Calculated properties

With r²SCAN, we obtain for Y4PtAg3 in P4/mmm an ε″ (interband, 0.5 eV) of 63, an ε″ (interband, 0.75 eV) of 38, an ε″ (interband, 1 eV) of 18, an ε″ (interband, 1.25 eV) of 12, an ε″ (interband, 1.5 eV) of 6.5 and an ε″ (interband, 2 eV) of 5.6.